Calculated properties

Formula & Space group & System & Theory & Remark & Result \\
\hline
AgCrS$_{4}$Ti & P2/m & Mg substitutional on Ag (site 1 of 2), 1 in 4 & DFT (PBEsol) & doubtful: the moment doesn't fit the electron count, so bands are partly filled on this k-mesh & net spin magnetic moment per cell 11.41 Bohr magnetons; largest local magnetic moment (spin contribution) 2.486 Bohr magnetons \\
ZrHf3TaCo & Imm2 & - & SevenNet-0 (machine-learned potential) & - & G$_{VRH}$ 11.02 GPa; Hill-averaged Young's modulus 32.11 GPa; maximum zone-centre vibrational frequency of the computational cell 128.9 cm⁻¹; ν$_{VRH}$ 0.456; aggregate compressional wave velocity V$_{P}$ 3.348 km/s; v$_{t}$ (polycrystal) 0.950 km/s \\
Au$_{3}$Sr & R$\bar{3}$m & (11$\bar{2}$0) slab, 11.7 Å film & BLYP & - & electron work function 3.84 eV \\
ordered Ta$_{0.5}$Nb$_{0.5}$Au & Cmm2 & - & r2SCAN meta-GGA & - & volume per atom 17.7 Å³ per atom \\
ordered Nb$_{2}$CSi$_{0.5}$Ge$_{0.5}$ & P$\bar{6}$m2 & - & r2SCAN meta-GGA & - & volume per atom 14.1 Å³ per atom \\
S$_{2}$Sc$_{2}$Se & Immm & P substitutional on Se, 1 in 7 & SevenNet-l3i5+D3(BJ) (machine-learned potential) & - & substitutional energy 1.81 eV \\
Fe$_{2}$Ni$_{5}$Pd$_{4}$ & C2/m & - & HSE06 hybrid DFT & doubtful: the cells may be in different spin or electronic states, so their differences needn't come from the stated change & E$_{f}$ -0.24 eV per atom \\
Cd5B3O9Cl & Cm & neutral O vacancy (site 3 of 5), 36-atom cell & GW (G0W0@r2SCAN) & - & calculated max. energy gap near E$_{F}$ 3.074 eV; calculated gap between the highest occupied and lowest unoccupied levels 3.074 eV \\
AgW$_{7}$ & Cmmm & - & r2SCAN+SOC & - & electronic DOS in a window of about ±0.2 eV centered on the Fermi energy 0.432 states/eV per atom \\
MgCd3ZnTe5 & R3m & (11-20) surface, 4.5 Å film & HSE06 hybrid DFT & - & calculated E$_{g}$ 2.96 eV \\
V2MoAu & P4/mmm & (110) surface, 4.4 Å film & vdW-DF3-opt1 & - & calculated E$_{g}$ 0.00 eV \\
BiSbSc$_{2}$ & Pbcm & (010) slab, 7.2 Å film & r2SCAN+SOC & doubtful: it includes the strain energy of another functional's geometry & surface formation energy 0.86 J/m^2 \\
As$_{3}$GaIn$_{2}$ & C222$_{1}$ & (110) slab, 5.7 Å film & DFT (PBEsol) & - & CBM depth below vacuum 3.92 eV \\
Ir$_{2}$La$_{2}$Ni & Immm & (100) slab, 6.4 Å film & MACE-MPA-0 (machine-learned potential) & - & surface formation energy 1.20 J/m^2 \\
CdHgS2 & R-3m & (10-10) surface, 5.9 Å film & HSEsol & - & valence band maximum below the vacuum level 4.92 eV \\
Al$_{5}$GeIn$_{2}$Sb$_{6}$ & P1 & far pair & vdW-DF2 & doubtful: the cells may differ in a second way, such as a distortion that only some of them made, so their differences needn't come from the stated change & calculated max. energy gap near E$_{F}$ 0.680 eV \\